Simulation summary

ordered Sn0.5Si0.5S2 (P-4m2); PBE+D3(BJ); heat of formation -0.51 eV atom⁻¹
T′-La2CuO4; DFT (PBE) (remark: doubtful: it includes the strain energy of another functional's geometry); heat of formation -2.65 eV atom⁻¹
InGa4Sb5 (I-4); MACE-MPA-0 (machine-learned potential); heat of formation -0.15 eV atom⁻¹
ordered Zr0.5Ti0.5VSi2 (Pmmm); DFT (PBE) (remark: doubtful: it includes the strain energy of another functional's geometry); heat of formation -0.38 eV atom⁻¹
C11b NbSi2; vdW-DF; heat of formation -0.22 eV atom⁻¹ [experiment: NbSi2 (P6222): formation enthalpy = -138 kJ/mol, or -0.477 eV/atom (298 K)]
CdZnSnO4 (Imma); DFT (PBEsol); heat of formation -1.43 eV atom⁻¹
GeSb2Te4 (I-4m2); rSCAN (remark: doubtful: it includes the strain energy of another functional's geometry); heat of formation 0.02 eV atom⁻¹ [experiment: GeSb2Te4 (phase not stated): formation enthalpy = -92 kJ/mol]
WSSe (R3m); DFT-LDA (remark: doubtful: it includes the strain energy of another functional's geometry); heat of formation -0.80 eV atom⁻¹
ordered W0.5Mo0.5O3 (P2_1/m); DFT (PBEsol); heat of formation -2.10 eV atom⁻¹
WO3 (P4/nmm); DFT (PBEsol) (remark: doubtful: it includes the strain energy of another functional's geometry); heat of formation -2.19 eV atom⁻¹ [experiment: WO3 (monoclinic, P21/c): formation enthalpy = -842.7 kJ/mol (298 K)]
Hf2SnSe6 (P-3m1); r2SCAN+rVV10; heat of formation -1.18 eV atom⁻¹
Ca2LaNbO6 (Fm-3m); SevenNet-l3i5 (machine-learned potential); heat of formation -2.70 eV atom⁻¹